Calculated properties

| Formula | System | Functional | Remark | Result |
|---|---|---|---|---|
| uncovered Pt(111) substrate | one impact of a neutral 4 eV Xe atom, incident axis tilted 45° from the surface normal, two top-layer Pt atoms 1.71 and 0.47 Å off axis, slab T = 0 K, depth from the top host atom (+ below, − above) | r²SCAN molecular dynamics | one trajectory, not a mean | gain in potential energy (at 142.2 fs) 1.44 eV; gain in potential energy (at 172.2 fs) 1.14 eV; gain in potential energy (at 244.2 fs) 0.76 eV; gain in potential energy (at 304.2 fs) 0.61 eV; gain in potential energy (at 364.2 fs) 0.44 eV; gain in potential energy (at 430.2 fs) 0.51 eV |
| (0001) face of β-Si3N4 with 6.0 × 10¹⁴ NH2/cm² and 6.0 × 10¹⁴ NH/cm² | recoil ejection of NH from the surface, recoil: 11.26 eV to whole NH, direction: outward normal, N-Si bonds to surface: 2, depth of group's N below highest atom: 2.35 Å, cell: 1.50 nm², temperature: 0 K, one trajectory | r²SCAN molecular dynamics | - | gain in potential energy (at 71.56 fs) 9.63 eV; gain in potential energy (at 98.56 fs) 8.38 eV; gain in potential energy (at 124.04 fs) 8.03 eV |